Calculated properties

rVV10 run on Sb₆S₂Te₇ (No. 2), neutral missing Te atom (site 2 of 4), 30-atom cell, from the pure elements finished: E_f = 1.2 eV
HSE06 run on (0001) Ti₆Al₂O surface (No. 164), 18.5 Å film finished: calculated bandgap energy = 0.0 eV